DFT results

## pair of bare Ru(0001) and, as its reference, amorphous SiO2 with 4.1 OH/nm², initial uptake of bis(cyclopentadienyl)ruthenium after the inhibitor 3-hexyne (100 Pa; a full layer wherever it stays), precursor at 10 Pa
transition-state theory on optB88-vdW//r2SCAN+rVV10 (no better than guessing on published processes) results
remark: r2SCAN+rVV10 missed its lab check on sticking probabilities; first steps on ideal surfaces, not a film's selectivity; one patch of a glass that a learned potential made; the slab has a lower form; this approach missed its lab check on selectivity; uptake on Ru(0001) is rough
log10 of the uptake rate ratio of Ru(0001) to SiO2 at 150 °C: -16.2
log10 of the uptake rate ratio of Ru(0001) to SiO2 at 250 °C: -14.0
log10 of the uptake rate ratio of Ru(0001) to SiO2 at 350 °C: -12.5